Compound; Space group; Case; Method; Remark; Substitution energy E_sub [eV]
ZrNi2Si2; I4/mmm; Cu substituting for Ni, 1 in 10; r²SCAN+rVV10; -; 0.71
Sb4Te3; R-3m, No. 166; substitutional hafnium on the antimony site (6-fold site), 1 of 16 replaced; GGA-PBEsol; -; -1.02
ZrNb2CN2; P-3m1; Pb substituting for Zr, 1 in 4; PET-OMat-S (machine-learned potential); -; 6.16
stannite-type Cu2HgGeS4; -; substitutional calcium on the mercury site, 1 of 4 replaced; WC; doubtful: it includes the strain energy of another functional's geometry; -3.28
Ti2MoC3; Pnma, No. 62; substitutional tantalum on the titanium site (site 1 of 2), 1 of 16 replaced; GGA-PBEsol; -; 0.59
Ir3Te8; R-3, No. 148; substitutional selenium on the tellurium site (4-fold site), 1 of 32 replaced; r²SCAN+SOC; doubtful: it includes the strain energy of another functional's geometry; 0.21
PtPd2Al; I4/mcm; Ga substituting for Pt, 1 in 8; r²SCAN+rVV10; -; -0.64
Cu2CdGeTe4; I-42m; Pb substituting for Cd, 1 in 5; r²SCAN+rVV10; doubtful; 0.81
BaSrPtO3; C2/m, No. 12; substitutional selenium on the oxygen site (site 2 of 3), 1 of 18 replaced; r²SCAN+D3(BJ)-ATM; -; 2.71
ordered Mg0.25Zn0.75S; P-43m, No. 215; substitutional arsenic on the sulfur site, 1 of 16 replaced; GGA-PBEsol; -; 2.87
RbSO2H; C2/m, No. 12; substitutional fluorine on the oxygen site (site 2 of 3), 1 of 16 replaced; SevenNet-0+D3(BJ) (machine-learned potential); -; 0.02
D022 tantalum trialuminide; I4/mmm, No. 139; substitutional sodium on the tantalum site, 1 of 9 replaced; r²SCAN-L; doubtful: it includes the strain energy of another functional's geometry; 2.46